Task: estimate the r2SCAN+U result for MnSiO$_3$ (110) in P2$_1$/c, monoclinic.
Answer: surface energy γ 0.84 J/m^2